r2SCAN run on ScTi2Pt2In3 (Amm2, no. 38) finished: number of 5s electrons per indium atom in filled states = 1.1, occupied In 5s band center relative to the Fermi level = -6.24 eV, number of 5p electrons per indium atom in filled states = 2.4, occupied In 5p band center relative to the Fermi level = -3.29 eV
r2SCAN run on ZrMn3B2 (P6/mmm) finished: PDOS(E_F) of zirconium 4d orbitals per eV per atom of Zr = 0.45, PDOS(E_F) of manganese 3d orbitals per eV per atom of Mn = 0.59, PDOS(E_F) of boron 2p orbitals per eV per atom of B = 0.083